Calculated properties

SrFe2O6 (P-31m) by SevenNet-l3i5 (machine-learned potential) (remark: not the ground state) -> stiffness matrix element C44 34.27 GPa, maximum zone-centre phonon frequency ω_max of the modelled cell 564.2 cm-1, Voigt-Reuss-Hill Poisson ratio ν_VRH 0.322, vL (polycrystal) 5.491 km s⁻¹, transverse wave speed cT in a polycrystalline solid 2.811 km s⁻¹, Debye characteristic temperature from elastic data 398.6 K
V3Cr3Ge2 (R32) by hybrid DFT (HSE06) -> calculated VBM–CBM gap 0.00 eV
SrY4Se5 (C2/m), (100) surface, 11.8 Å film by PET-OMat-S (machine-learned potential) -> surface energy σ 0.78 J/m²
In4Ga3Sb7 (Cm), In-site Zn (site 1 of 4), 1 in 12 by hybrid DFT (HSE06) -> calculated gap between the highest occupied and lowest unoccupied levels 0.000 eV
NbSnPt2S8 (C2/m), neutral antisite Pt on the S sublattice (site 2 of 4), 24-atom cell by hybrid DFT (HSE06) (remark: doubtful: the average over energy may be far from the value at the Fermi level itself, and can even change the other way) -> density of states N(E) averaged over approximately EF ± 0.4 eV 0.139 states/eV per atom
ZrTi3Te8, neutral Te vacancy defect (next to 2 Ti and 1 Zr) in a sheet, 36-atom cell, from the pure elements by PET-OMat-S (machine-learned potential) -> ΔEf 1.52 eV
Mg2ScPd3 (P4/mmm), neutral Mg vacancy defect, 48-atom cell, from the pure elements by r2SCAN+D3(BJ) -> ΔEf 2.33 eV
LiMn3S4F2 (P-3m1), Mn-site Ge (next to 3 F and 3 S), 1 in 9 by rVV10 -> density of states N(E) averaged over approximately EF ± 0.4 eV 0.324 states/eV per atom, spin polarization ratio near the Fermi energy 54.05 %, total magnetization of the cell 30.91 μ_B, maximum site-projected spin moment 4.033 μ_B
Sc3Zn4Si2 (P31m), Si-site Ga, 1 in 6 by DFT (r2SCAN) -> substitutional energy 0.03 eV
Ba3FeSn2O9 (P-3m1), neutral Ba vacancy defect (site 1 of 2), 30-atom cell, from the pure elements by SOGGA (remark: doubtful: it includes the strain energy of another functional's geometry) -> ΔEf 8.51 eV
Li2CaHfF8 (I-4), neutral Hf interstitial, 24-atom cell, from the pure elements by SevenNet-0 (machine-learned potential) -> ΔEf 6.16 eV
Hf2Ta2V3C7 (R3m) by DFT (PBEsol) -> density of states N(E) averaged over approximately EF ± 0.4 eV 0.369 states/eV per atom
Sr2VN3 (C2/c), (001) surface, 18.3 Å film by hybrid DFT (HSE06) -> electron affinity 1.78 eV
Mg3Y2 (P4/mmm), (110) surface, 10.5 Å film by hybrid DFT (HSE06) -> calculated VBM–CBM gap 0.00 eV
HfTiV2N4 (R3m), (11-20) surface, 6.0 Å film by r2SCAN+SOC -> calculated VBM–CBM gap 0.00 eV
BaSnBi2 (Cmcm) by MACE-MPA-0 (machine-learned potential) -> Hill-averaged shear modulus GH 6.86 GPa, polycrystalline Young's modulus (Hill) 19.22 GPa, Voigt-Reuss-Hill Poisson ratio ν_VRH 0.401, vL (polycrystal) 2.312 km s⁻¹, transverse wave speed cT in a polycrystalline solid 0.939 km s⁻¹, Debye characteristic temperature from elastic data 95.89 K